DFT results

When gaseous ZrCp(OH) (name: (cyclopentadienyl)(hydroxo)zirconium) is calculated with PBE0-D3(BJ)//ωB97X-D3(BJ) (remark: not checked against measurements; a ground state's spin is unsure), the electron affinity (adiabatic) is 0.36 eV and the first VDE of the corresponding monoanion is 0.44 eV.
We ran CCSD(T)//ωB97X-D3(BJ) on gaseous AuF2 (name: gold difluoride) (remark: not checked against measurements; includes a large, rough spin-orbit shift) and found that its electron affinity (adiabatic) is 4.48 eV.
When gaseous BCl2(NEtMe) (name: dichloro(ethylmethylamino)borane) is calculated with B2GP-PLYP-D3(BJ)//ωB97X-D3(BJ) (remark: not checked against measurements; the ion is at best metastable; a dipole-bound anion wouldn't show in this basis), the electron affinity (adiabatic) is -0.73 eV.
When gaseous LaEt2 (name: diethyllanthanum) is calculated with ωB97M-V//ωB97X-D3(BJ) (remark: not checked against measurements), the EA_ad (rearranged anion structure) is 0.60 eV.
When gaseous Ni(CO)2(NCMe) (name: (acetonitrile)dicarbonylnickel) is calculated with PBE0-D3(BJ)//ωB97X-D3(BJ) (remark: not checked against measurements), the electron affinity (adiabatic) is 0.34 eV and the first VDE of the corresponding monoanion is 1.25 eV.
When gaseous ZnMe(NC4H8) (name: methyl(pyrrolidino)zinc) is calculated with ωB97M-V//ωB97X-D3(BJ) (remark: not checked against measurements; the ion is at best metastable), the electron affinity (adiabatic) is -0.30 eV and the first VDE of the corresponding monoanion is 0.59 eV.
We ran B2GP-PLYP-D3(BJ)//ωB97X-D3(BJ) on gaseous RuMeF (name: fluoro(methyl)ruthenium) (remark: not checked against measurements; a structure keeps a stray imaginary mode) and found that its electron affinity (adiabatic) is 1.84 eV and its first VDE of the corresponding monoanion is 1.88 eV.
We ran CCSD(T)//ωB97X-D3(BJ) on gaseous GaMe(AsH3) (name: (arsine)(methyl)gallium) (remark: not checked against measurements; more diffuse functions might bind the anion more; the ion is at best metastable) and found that its electron affinity (adiabatic) is 0.01 eV and its first VDE of the corresponding monoanion is 0.18 eV.
We ran ωB97M-V//ωB97X-D3(BJ) on gaseous WOCl3(NCMe) (name: (acetonitrile)trichlorooxotungsten) (remark: not checked against measurements; a ground state's spin is unsure) and found that its electron affinity (adiabatic) is 1.81 eV.
We ran r²SCAN-D4//ωB97X-D3(BJ) on gaseous Ir(PMe3) (name: (trimethylphosphine)iridium) (remark: not checked against measurements; a ground state's spin is unsure; more diffuse functions might bind the anion more; the ion is at best metastable) and found that its electron affinity (adiabatic) is 0.19 eV and its first VDE of the corresponding monoanion is 0.23 eV.
We ran ωB97M-V//ωB97X-D3(BJ) on gaseous Co(CO)2(CNMe) (name: dicarbonyl(methyl isocyanide)cobalt) (remark: not checked against measurements) and found that its electron affinity (adiabatic) is 0.84 eV.
We ran CCSD(T)//ωB97X-D3(BJ) on gaseous ZnH(vinyl) (name: hydrido(vinyl)zinc) (remark: not checked against measurements; more diffuse functions might bind the anion more; the ion is at best metastable) and found that its electron affinity (adiabatic) is -0.36 eV and its first VDE of the corresponding monoanion is 0.22 eV.
We ran ωB97M-V//ωB97X-D3(BJ) on gaseous Ta(SiMe3)F3 (name: trifluoro(trimethylsilyl)tantalum) (remark: not checked against measurements) and found that its electron affinity (adiabatic) is 1.19 eV.
We ran ωB97M-V//ωB97X-D3(BJ) on gaseous Si(OMe)2(StBu) (name: (tert-butanethiolato)dimethoxosilicon) (remark: not checked against measurements) and found that its electron affinity (adiabatic) is 1.87 eV.
We ran ωB97M-V//ωB97X-D3(BJ) on gaseous Co(NO)(NCMe) (name: (acetonitrile)(nitrosyl)cobalt) (remark: not checked against measurements; spin-contaminated) and found that its electron affinity (adiabatic) is 0.83 eV.
When gaseous SiMeCl3 (name: trichloro(methyl)silane) is calculated with CCSD(T)//ωB97X-D3(BJ), the electron affinity (adiabatic) is 0.19 eV.
When gaseous ReF4 (name: rhenium tetrafluoride) is calculated with PBE0-D3(BJ)//ωB97X-D3(BJ) (remark: not checked against measurements; a ground state's spin is unsure), the electron affinity (adiabatic) is 2.89 eV and the first VDE of the corresponding monoanion is 3.05 eV.
When gaseous SOCl2 (name: thionyl chloride) is calculated with r²SCAN-D4//ωB97X-D3(BJ) (remark: this method's mean absolute error is over its lab check's limit), the electron affinity (adiabatic) is 2.59 eV.
We ran B2GP-PLYP-D3(BJ)//ωB97X-D3(BJ) on gaseous AlH3(thf) (name: trihydrido(tetrahydrofuran)aluminium) (remark: not checked against measurements; the ion is at best metastable; a dipole-bound anion wouldn't show in this basis) and found that its adiabatic electron affinity (AEA) with the anion as a loose complex of fragments is -0.55 eV.
We ran ωB97M-V//ωB97X-D3(BJ) on gaseous MoCl2(NEt2) (name: dichloro(diethylamido)molybdenum) (remark: not checked against measurements) and found that its electron affinity (adiabatic) is 1.32 eV.
When gaseous InMe(OCH2CF3) (name: methyl(2,2,2-trifluoroethoxo)indium) is calculated with ωB97M-V//ωB97X-D3(BJ) (remark: not checked against measurements), the electron affinity (adiabatic) is 2.10 eV.
We ran PBE0-D3(BJ)//ωB97X-D3(BJ) on gaseous VO2 (name: vanadium dioxide) (remark: not checked against measurements) and found that its electron affinity (adiabatic) is 1.99 eV.
We ran B2GP-PLYP-D3(BJ)//ωB97X-D3(BJ) on gaseous SiEt3 (name: triethylsilicon) and found that its electron affinity (adiabatic) is 0.91 eV.
When gaseous HBr (name: hydrogen bromide) is calculated with r²SCAN-D4//ωB97X-D3(BJ) (remark: not checked against measurements; the ion is at best metastable), the adiabatic electron affinity (AEA) with the anion as a loose complex of fragments is 0.00 eV and the vertical detachment energy of the anion (weakly bound fragments) is 2.49 eV.
When gaseous TeMe(vinyl) (name: methyl(vinyl)tellurium) is calculated with PBE0-D3(BJ)//ωB97X-D3(BJ) (remark: not checked against measurements; the ion is at best metastable), the adiabatic electron affinity (AEA) with the anion as a loose complex of fragments is -0.19 eV and the vertical detachment energy of the anion (weakly bound fragments) is 1.99 eV.
When gaseous CH3C(CH2)CCH2 is calculated with ωB97M-V//ωB97X-D3(BJ) (remark: not checked against measurements), the electron affinity (adiabatic) is 0.77 eV.
We ran ωB97M-V//ωB97X-D3(BJ) on gaseous Zr(vinyl)Cl2 (name: dichloro(vinyl)zirconium) (remark: not checked against measurements) and found that its EA_ad (rearranged anion structure) is 2.31 eV.
We ran PBE0-D3(BJ)//ωB97X-D3(BJ) on gaseous Mo(CO)(PMe3) (name: carbonyl(trimethylphosphine)molybdenum) (remark: not checked against measurements; a ground state's spin is unsure) and found that its electron affinity (adiabatic) is 0.55 eV and its first VDE of the corresponding monoanion is 0.59 eV.
We ran PBE0-D3(BJ)//ωB97X-D3(BJ) on gaseous Ir(MeCp)(chd) (name: (1,3-cyclohexadiene)(methylcyclopentadienyl)iridium) (remark: not checked against measurements; the ion is at best metastable) and found that its EA_ad (rearranged anion structure) is -0.86 eV and its vertical detachment energy of the rearranged anion is 1.21 eV.
When gaseous W(C2H4)(CO)3 (name: tricarbonyl(ethylene)tungsten) is calculated with ωB97M-V//ωB97X-D3(BJ) (remark: not checked against measurements), the electron affinity (adiabatic) is 1.85 eV.
We ran ωB97M-V//ωB97X-D3(BJ) on gaseous AlHFCl (name: chlorofluorohydridoaluminium) (remark: not checked against measurements) and found that its electron affinity (adiabatic) is 0.62 eV and its first VDE of the corresponding monoanion is 1.67 eV.
When gaseous TaEtCl3 (name: trichloro(ethyl)tantalum) is calculated with r²SCAN-D4//ωB97X-D3(BJ) (remark: not checked against measurements; a ground state's spin is unsure), the electron affinity (adiabatic) is 1.28 eV and the first VDE of the corresponding monoanion is 1.73 eV.